{"compound": "(10-14) NiCl2", "system": "reaction Ni(CH3CN)2* + 2 Cl* → Ni vacancy + NiCl2(CH3CN)2(g) at a top Ni atom (originally bonded to 5 Cl), 1.44 nm² surface cell", "method": "RPBE//r2SCAN+rVV10", "remark": "not checked against measurements; another spin state is close in energy", "desorption energy of the etch product [eV]": 0.10}
{"compound": "α-Al2O3(0001) slab with a fluorinated surface holding 10.2 F per nm²", "system": "reaction AlBr* + 2 F* → Al vacancy + AlF2Br(g) at a top Al atom (originally bonded to 3 F and 3 O), rebuilt surface structure, A_cell = 1.37 nm²", "method": "rev-vdW-DF2//r2SCAN+rVV10", "remark": "not checked against measurements; the starting site has a lower form; the surface has many rebuilt forms, and lower ones may exist", "desorption energy of the etch product [eV]": 4.01}
{"compound": "(110) NiF2", "system": "reaction Ni(CH3)* + F* → Ni vacancy + NiF(CH3)(g) at a top Ni atom (originally bonded to 5 F), 1.20 nm² surface cell", "method": "rev-vdW-DF2//r2SCAN+rVV10", "remark": "not checked against measurements", "desorption energy of the etch product [eV]": 3.54}
{"compound": "m-HfO2(-111), clean surface", "system": "reaction Hf(acac)4* + 4 H* (on O) → Hf vacancy holding 4 H + Hf(acac)4(g) at a top Hf atom (originally bonded to 6 O), 1.31 nm² surface cell", "method": "rev-vdW-DF2//r2SCAN+rVV10", "remark": "not checked against measurements; a state may be metastable; crowded by its periodic images", "desorption energy of the etch product [eV]": 2.85}
{"compound": "(010) YF3", "system": "reaction Y(hfac)* + 2 F* → Y vacancy + YF2(hfac)(g) at a top Y atom (originally bonded to 8 F), 1.66 nm² surface cell", "method": "HSE06-D3(BJ)//r2SCAN+rVV10", "remark": "not checked against measurements", "desorption energy of the etch product [eV]": 5.36}
{"compound": "α-AlF3(01-12) with one added AlF3 unit", "system": "reaction Al(HCOO)* + 2 F* → AlF2(HCOO)(g) at the added Al atom (originally bonded to 5 F), 1.92 nm² cell", "method": "RPBE//r2SCAN+rVV10", "remark": "not checked against measurements; a state may be metastable", "desorption energy of the etch product [eV]": 1.51}
{"compound": "fluorinated beta-Ga2O3(010), 11.6 F/nm²", "system": "reaction Ga(Me2amd)3* → Ga vacancy + Ga(Me2amd)3(g) (Me2amd = N,N'-dimethylacetamidinate) at a top Ga atom (originally bonded to 3 F and 2 O), 1.37 nm² surface cell", "method": "rev-vdW-DF2//r2SCAN+rVV10", "remark": "not checked against measurements; a state is an ion pair, not a neutral adsorbed molecule; a state may be metastable; the surface is metastable, as it has a lower form", "desorption energy of the etch product [eV]": 4.82}
{"compound": "F-covered monoclinic HfO2(-111), 18.3 F atoms/nm²", "system": "reaction Hf(CF3COO)* + 3 F* → Hf vacancy + HfF3(CF3COO)(g) at a top Hf atom (originally bonded to already come out onto the surface, 6.3 Å from its site, and has 6 F), rebuilt surface structure, A_cell = 1.31 nm²", "method": "ωB97M-V//r2SCAN+rVV10", "remark": "not checked against measurements; the surface has many rebuilt forms, and lower ones may exist; the surface is metastable, as it has a lower form", "desorption energy of the etch product [eV]": 3.32}
{"compound": "fluorinated rutile SnO2(110), with 9.3 F per nm²", "system": "reaction SnH2* + 2 F* → Sn vacancy + SnH2F2(g) at a top Sn atom (originally bonded to 5 O and 1 F), 1.29 nm² cell", "method": "HSE06-D3(BJ)//r2SCAN+rVV10", "remark": "not checked against measurements; a state may be metastable; sensitive to the slab's thickness", "desorption energy of the etch product [eV]": 3.43}
{"compound": "ScF3(100) at its fivefold site", "system": "reaction Sc(NH3)2* + 3 F* → Sc vacancy + ScF3(NH3)2(g) at a top Sc atom (originally bonded to 5 F), 1.62 nm² cell", "method": "r2SCAN+rVV10", "remark": "not checked against measurements; a state may be metastable; the vacancy's form may be peculiar to r2SCAN+rVV10", "desorption energy of the etch product [eV]": 5.27}
{"compound": "δ-ZnCl2(100) surface", "system": "reaction Zn(acac)2* → Zn vacancy + Zn(acac)2(g) at a top Zn atom (originally bonded to 4 Cl), 1.82 nm² surface cell", "method": "RPBE//r2SCAN+rVV10", "remark": "not checked against measurements", "desorption energy of the etch product [eV]": -0.70}
{"compound": "SnF4(001)", "system": "reaction Sn(py)* + 4 F* → Sn vacancy + SnF4(py)(g) (py = pyridine) at a top Sn atom (originally bonded to 6 F), 1.65 nm² cell", "method": "ωB97M-V//r2SCAN+rVV10", "remark": "not checked against measurements", "desorption energy of the etch product [eV]": 4.79}